Computed values

rev-vdW-DF2 on r²SCAN+rVV10 geometries predicts that one Cr atom on free-standing pristine graphene, at 4% biaxial tension (remark: not checked against measurements; assumes that the spin changes freely) has a barrier to pass through the sheet from its deepest site of 5.77 eV.
rev-vdW-DF2 on r²SCAN+rVV10 geometries predicts that Nb adatom on suspended single-layer 1H-MoS$_2$ with a single Re_Mo substitution (remark: not checked against measurements; assumes that the spin changes freely; a lower state that displaces an atom of the sheet isn't counted) has a barrier to pass through the sheet from its deepest site of 2.84 eV.